PBEsol on HSE06 geometries run on c-BN, boron-site vanadium, charge +1, spin 1/2, about D2d symmetry, nucleus: B with 4 N at 1.55 to 1.57 Å, 4.44 Å from the atom with the most spin, mean of 8 alike (remark: not a gapped ground state in this method) finished: isotropic ¹¹B hyperfine coupling constant = 0.30 MHz, dipolar hyperfine coupling T of ¹¹B (A∥ = a_iso + 2T) = 0.28 MHz, ¹¹B nuclear quadrupole coupling eQV_zz/h = -0.17 MHz, net spin within the atom's Voronoi cell = 0.000 electrons